DFT results

GGA-PBEsol run on Sr2SnO4 (Cmce), Fe on the Sn site (Fe_Sn), 1/4 substitution finished: theoretical gap between filled and empty levels = 0.354 eV
HSE12s run on Sc3Rh (Pnma), (010) surface, film thickness 12.6 Å finished: theoretical band gap = 0.00 eV; vs expt.: bulk Sc3Rh (phase not stated): band gap 0 eV (a metal, no gap)
MACE-MPA-0 (machine-learned potential) run on Ni2Pt2Al3Si5 (Fmm2) finished: bulk modulus = 147 GPa
r²SCAN-L run on Zr5Al2Sn (Fmmm), neutral Sn-on-Zr antisite (14-fold site), 32-atom cell finished: density of states within about 0.4 eV of the Fermi level = 1.019 states/eV per atom
HSE run on CoPt5Cu4 (P4/mmm), (110) surface, film thickness 7.7 Å finished: work function = 5.09 eV
HSE run on Co2Ge3O8 (C2/m), Sn substituting for Ge (site 2 of 2), 1 in 6 finished: theoretical widest gap near the Fermi level = 3.418 eV, theoretical gap between filled and empty levels = 3.418 eV, net spin moment of the cell = 12 μB, largest spin moment on one atom = 2.729 μB
PET-OMat-S (machine-learned potential) run on Ba6PtAu2Zn (R3), neutral missing Au atom (v_Au) (next to 1 Zn), pure-element reservoirs, 30-atom supercell finished: formation energy = 1.41 eV
optB88-vdW run on Ca3Bi2Sb (P6_3/mcm) finished: theoretical gap between filled and empty levels = 0.000 eV
SevenNet-l3i5 (machine-learned potential) run on Y3ZnGa3Ge2 (P31m), neutral interstitial O (O_i), pure-element reservoirs, 27-atom supercell finished: formation energy = -3.02 eV
rev-vdW-DF2 run on Au5Zn2Al2 (C2/m) (remark: doubtful: it includes the strain energy of another functional's geometry) finished: formation energy = -0.25 eV/atom
DFT-LDA run on GaAl5P6 (R3), neutral Al vacancy (site 2 of 3), 48-atom cell (remark: doubtful: the moment doesn't fit the electron count, so bands are partly filled on this k-mesh) finished: net spin moment of the cell = 2.502 μB, largest spin moment on one atom = 0.488 μB
GGA-PBEsol run on Cs2LiSb (Cmcm) finished: volume = 41.8 Å³/atom
HSE run on Nb2FePtSn2 (Fdd2) finished: theoretical widest gap near the Fermi level = 1.088 eV, theoretical gap between filled and empty levels = 1.088 eV
HSE run on Sc3GaAlN5 (Imm2), (010) surface, film thickness 6.6 Å finished: theoretical smallest direct gap = 2.013 eV
HSE run on K4SnO4 (P-1), Na on the K site (Na_K) (site 4 of 4), 1/16 substitution finished: substitution energy = 0.15 eV
r²SCAN run on LaFeIrSi2 (I-4m2), (100) surface, 10.2 Å film (remark: doubtful) finished: surface energy = 1.63 J/m2